HMnOCl (Cmc21) by DD-RSH-CAM → calculated largest gap near EF 6.269 eV, calculated highest occupied to lowest unoccupied eigenvalue gap 6.269 eV, highest spin magnetic moment among all atomic sites 4.528 Bohr magnetons
ordered Cd0.5Hg0.25Zn0.25S (P1) by DD-r²SCANH → calculated largest gap near EF 1.995 eV, calculated highest occupied to lowest unoccupied eigenvalue gap 1.995 eV
FrHO (Cmc21), neutral interstitial oxygen (O_i), 36-atom cell by HISS (remark: doubtful) → calculated largest gap near EF 2.842 eV
alpha-PbO2-type MnF2, manganese-site aluminum (Al_Mn), 1 in 8 by BEEF-vdW (remark: doubtful: the moment doesn't fit the electron count, so bands are partly filled on this k-mesh) → calculated largest gap near EF 2.076 eV, calculated highest occupied to lowest unoccupied eigenvalue gap 0.000 eV; vs expt.: undoped MnF2 (rutile, P42/mnm): band gap = 9.0 eV
ordered Cd1.5Zn0.5SnO4 (Imm2), tin-site antimony (Sb_Sn), 1 in 4 by r²SCAN+D3(BJ) → calculated largest gap near EF 0.789 eV, calculated highest occupied to lowest unoccupied eigenvalue gap 0.000 eV
Cs3Bi2Br9 perovskite by TASK → calculated largest gap near EF 3.590 eV, calculated highest occupied to lowest unoccupied eigenvalue gap 3.590 eV; vs expt.: band gap = 2.5 eV
Cd2OS (Cm) by RS-DDH → calculated largest gap near EF 1.286 eV, calculated highest occupied to lowest unoccupied eigenvalue gap 1.286 eV
In5Ga2P6As (P1), neutral In vacancy (site 2 of 5), 28-atom cell by r²SCAN+rVV10 → calculated largest gap near EF 1.040 eV, calculated highest occupied to lowest unoccupied eigenvalue gap 0.000 eV
titanium tin selenide TiSn4Se10, neutral selenium vacancy (V_Se) (site 1 of 5) in a sheet, 30-atom cell by HSE06 hybrid DFT → calculated largest gap near EF 0.882 eV, calculated highest occupied to lowest unoccupied eigenvalue gap 0.882 eV
Ge7Si (Pm) by HISS → calculated largest gap near EF 0.794 eV, calculated highest occupied to lowest unoccupied eigenvalue gap 0.794 eV
c-BAs, boron-site indium (In_B), 1 in 27 by PBEsol0 → calculated largest gap near EF 2.270 eV, calculated highest occupied to lowest unoccupied eigenvalue gap 2.270 eV; vs expt.: undoped BAs (zincblende, F-43m): band gap = 1.82 eV
FeGe11N12O6 (P1) by PBE0 → calculated largest gap near EF 2.073 eV, calculated highest occupied to lowest unoccupied eigenvalue gap 2.007 eV, highest spin magnetic moment among all atomic sites 3.699 Bohr magnetons